DFT results

Formula	Space group	System	Theory	Remark	Result
tetragonal Zn2Mg2Ba	I4/mmm, #139	-	hybrid DFT (HSE06)	doubtful: it includes the strain energy of another functional's geometry	energy of formation -0.14 eV per atom
Mg3N2	P63/mmc	-0.75% biaxial strain in the (0001) plane	SG4	without LO-TO splitting	top optical phonon 657 cm⁻¹
orthorhombic Ba4AsBr4Cl	Immm, #71	-	hybrid DFT (HSE06)	-	highest zone-centre vibration of the computed cell 152.1 cm⁻¹; energy of mixing from Ba4AsBr5 and Ba4AsCl5 in the Immm structure 7.259 meV/atom
CdHgSTe	R3m	-1.2% biaxial strain in the (10-10) plane	MACE-MPA-0 (machine-learned potential)	without LO-TO splitting	top optical phonon 260 cm⁻¹